Calculated properties

a 2-atom Mo cluster on TiN(111), with a full layer of O in the places of the next N, and H on one O in three, lowest form found, unreacted with the surface | RPBE (remark: the same calculation in r2SCAN+rVV10 missed its lab check; rests on an intact structure that is metastable against reacting with the surface; an idealized termination) | cluster binding energy per atom vs. separated adatoms on the surface (positive = bound) 1.05 eV | ΔE for detaching one adatom to infinite separation on the surface 2.10 eV